Simulation summary

AgLi₆BiO₆ (space group No. 166) by DFT-PBE -> electron effective mass 0.33 m0
K₄PbI₆ (space group No. 55), +3% axial strain in the [001] direction by SevenNet-l3i5 (machine-learned potential) -> E_strain 2.136 meV/atom, σ (uniaxial, tension positive) 0.503 GPa
SnSSe (space group P63mc), -0.8% biaxial strain in the (0001) plane by PET-OMat-S+D3(BJ) (machine-learned potential) -> average volume per atom 24 A^3/atom
wurtzite ZnO (space group P63mc), at 20 GPa by DFT-PBE (remark: doubtful) -> relative permittivity ε_r (electronic contribution, averaged over directions) 4.952; vs measured: ZnO (wurtzite, P63mc) at ambient pressure: electronic permittivity = 3.75
KCuH₃ (space group No. 140), +1.2% axial strain in the [110] direction by PET-OMat-S+D3(BJ) (machine-learned potential) -> average volume per atom 11 A^3/atom
LiLaTi2O6 (space group I-42m), at 3 GPa by DFT-PBE (remark: doubtful) -> hole effective mass (harmonic mean over directions) 2.416 m0
FeIr₃ (space group No. 221) by DFT-PBE (remark: not the ground state; doubtful) -> N(E) within ~0.2 eV of E_F 1.228 states/eV per atom, avg. Fermi velocity v_F 2.988 10⁵ m/s
WMoSSe₃ (space group No. 8), (100) in-plane biaxial strain of -2.4% by PET-OMat-S+D3(BJ) (machine-learned potential) -> average volume per atom 19 A^3/atom
Li₂TaNbO₆ (space group No. 146) by HSE06@PBE -> theoretical E_g (direct) 5.477 eV
ZrSiO4 (space group Cmmm) by WC (remark: doubtful: it includes the strain energy of another functional's geometry) -> formation energy from the elements -2.9 eV/atom; vs measured: ZrSiO4 (phase not stated): formation enthalpy = -2023.8 kJ/mol (298 K)
Li₅TaO₅ (space group No. 12) by DFT-PBEsol -> formation energy from the elements -2.4 eV/atom
FeCo5 (space group Cm) by DFT-PBEsol -> minimum distance from Fe to its nearest neighbors 2.438 angstrom, longest Fe–neighbour distance in the first coordination sphere 2.488 angstrom
Ca₂Pb₃Si₃ (space group No. 115) by PET-MAD-S 1.6 (machine-learned potential) -> formation energy from the elements 0.0 eV/atom
In₅GaAs₆ (space group No. 8) by DFT-PBE -> average volume per atom 28 A^3/atom
CaZrMn₂Co₂ (space group No. 44), (001) in-plane biaxial strain of +2% by DFT (r2SCAN) (remark: doubtful: it relaxed to a cell whose proportions differ from the given one's by over 8%) -> N(E) within ~0.2 eV of E_F 0.624 states/eV per atom, spin polarization P close to the Fermi level -47.67 %, largest local magnetic moment (spin contribution) 3.495 μB, E_strain 5.212 meV/atom, half-trace of the in-plane stress tensor (compression negative) 2.349 GPa
TaSiGe2 (space group P3m1) by DFT-PBE -> average volume per atom 23 A^3/atom
Hf₂ZrTi₂N₅ (space group No. 44) by DFT (r2SCAN) -> N(E) within ~0.2 eV of E_F 0.381 states/eV per atom
VSnS₄ (space group No. 65) by SevenNet-0 (machine-learned potential) -> formation energy from the elements -0.4 eV/atom
TaVO₅ (space group No. 6) by DFT (r2SCAN) -> hole effective mass (harmonic mean over directions) 1.923 m0
PtAgSn₂ (space group No. 164) by PET-OMat-S (machine-learned potential) (remark: without LO-TO splitting) -> highest phonon wavenumber at q = 0 (without LO–TO splitting) 169 1/cm
NbSiC₂ (space group No. 186) by DFT (r2SCAN) (remark: doubtful: it includes the strain energy of another functional's geometry) -> formation energy from the elements 0.0 eV/atom
VAsCl (space group No. 38) by PBE+D3(BJ) -> formation energy from the elements -0.5 eV/atom
FeCoB (space group Fmmm), +4.5% shear strain between [010] and [100] by DFT-PBE -> theoretical E_gap 0.0 eV
Ba₂ZrSnO₆ (space group No. 123), -0.5% axial strain in the [100] direction by DFT-PBEsol -> average volume per atom 14 A^3/atom